DFT results

We ran r2SCAN+rVV10 on the molybdenum(110) (Im-3m)/Ga3PO7(11-20) (R3m) interface and found that its shortest nearest-neighbor distance across the interface is 2.12 angstrom.

We ran r2SCAN+rVV10 on the scandium antimonide (100) (Fm-3m)/barium stannate (100) (Pm-3m) interface, fit 2 and found that its shortest nearest-neighbor distance across the interface is 1.91 angstrom and its interface dipole barrier is 0.376 eV.